{"formula": "monoclinic hafnium oxide", "case": "oxygen-site selenium (Se_O), charge +1, spin 1/2, on the O site with 3 Hf at a mean 2.08 Å, about C1 symmetry, nucleus: Hf with 6 O at 2.04 to 2.19 Å and 1 Se at 2.49 Å, 2.49 Å from the atom with the most spin", "xc": "r2SCAN on HSE06 geometries", "remark": "this charge is never the stable one", "Voronoi atomic spin population ρ [electrons]": -0.005}
{"formula": "monoclinic zirconia", "sg": "P2₁/c", "case": "niobium-vacancy pair (Nb_Zr–V_O), charge 0, spin 1/2, on the O site with 4 Zr at a mean 2.21 Å, about C1 symmetry, nucleus: Zr with 6 O at 2.07 to 2.22 Å, 3.39 Å from the atom with the most spin", "xc": "DD-PBE0 on HSE06 geometries", "Voronoi atomic spin population ρ [electrons]": -0.007}
{"formula": "3C-silicon carbide", "sg": "F4̄3m", "case": "boron-hydrogen pair (B_C–Hᵢ), 3C polytype, charge +1, spin 1/2, about C2v symmetry, nucleus: C with 4 Si at 1.88 to 1.89 Å, 6.16 Å from the atom with the most spin, mean of 2 alike", "xc": "r2SCAN on HSE06 geometries", "remark": "probably depends on the cell's size", "Voronoi atomic spin population ρ [electrons]": 0.022}
{"formula": "silicon", "case": "sulfur-sulfur pair (S_Si–S_Si), charge +1, spin 1/2, about D3d symmetry, nucleus: Si with 1 S at 2.30 Å and 3 Si at 2.33 to 2.36 Å, with the most spin, mean of 6 alike", "xc": "r2SCAN on HSE06 geometries", "remark": "probably depends on the cell's size; sensitive to the k-mesh", "Voronoi atomic spin population ρ [electrons]": 0.052}
{"formula": "ordered Hf₀.₅Zr₀.₅O₂", "sg": "Pc", "case": "carbon-yttrium pair (C_O–Y_Zr), polar orthorhombic phase, Hf and Zr in alternate (001) planes, charge 0, spin 1/2, on the O site with 2 Hf and 1 Zr at a mean 2.11 Å, about C1 symmetry, nucleus: C with 1 O at 1.42 Å, 2 Hf at 2.17 to 2.21 Å, 1 Y at 2.52 Å and 1 Zr at 2.73 Å, part of the defect and with the most spin", "xc": "r2SCAN on HSE06 geometries", "remark": "this charge is never the stable one", "Voronoi atomic spin population ρ [electrons]": 0.638}
{"formula": "rutile SnO2", "sg": "P42/mnm", "case": "Ca on Sn's site, charge -1, spin 1/2, about Cs symmetry, nucleus: Sn with 6 O at 1.99 to 2.12 Å, 2.12 Å from the atom with the most spin", "xc": "PBEsol on HSE06 geometries", "Voronoi atomic spin population ρ [electrons]": -0.005}
{"formula": "gallium arsenide", "case": "silicon-vacancy pair (Si_Ga–V_Ga), charge 0, spin 1, about C1 symmetry, nucleus: As with 3 Ga at 2.43 to 2.46 Å, 3.66 Å from the atom with the most spin", "xc": "r2SCAN on HSE06 geometries", "remark": "the ground state is unsure", "Voronoi atomic spin population ρ [electrons]": 0.085}
{"formula": "quartz (silica)", "sg": "P3₂21", "case": "zirconium-copper pair (Zr_Si–Cuᵢ), charge 0, spin 1/2, about C1 symmetry, nucleus: Cu with 3 O at 2.13 to 2.44 Å and 1 Zr at 2.61 Å, part of the defect and with the most spin", "xc": "PBEsol on HSE06 geometries", "remark": "this charge is never the stable one", "Voronoi atomic spin population ρ [electrons]": 0.416}
{"formula": "indium phosphide", "case": "indium-site manganese (Mn_In), charge -1, spin 5/2, about Td symmetry, nucleus: P with 1 Mn at 2.48 Å and 3 In at 2.54 Å, 2.48 Å from the atom with the most spin, mean of 4 alike", "xc": "r2SCAN on HSE06 geometries", "Voronoi atomic spin population ρ [electrons]": 0.027}
{"formula": "anatase (titanium dioxide)", "case": "titanium-site vanadium, charge +2, spin 1/2, about C1 symmetry, nucleus: V with 6 O at 1.69 to 2.09 Å, part of the defect, 2.09 Å from the atom with the most spin", "xc": "r2SCAN on HSE06 geometries", "remark": "a lower, rearranged state exists", "Voronoi atomic spin population ρ [electrons]": -0.028}
{"formula": "zinc-blende Si₀.₅Ge₀.₅", "case": "silicon-site manganese (Mn_Si), an ordered alloy, charge 0, spin 3/2, about C3v symmetry, nucleus: Ge with 3 Si at 2.38 Å and 1 Mn at 2.45 Å, 2.45 Å from the atom with the most spin", "xc": "HSE06", "remark": "may be spin-contaminated; sensitive to the k-mesh", "Voronoi atomic spin population ρ [electrons]": -0.005, "spin-up minus spin-down s occupation in the atom's PAW sphere [electrons]": -0.006, "Np↑ − Np↓ in the atom's PAW sphere [electrons]": -0.027, "Nd↑ − Nd↓ in the atom's PAW sphere [electrons]": 0.004}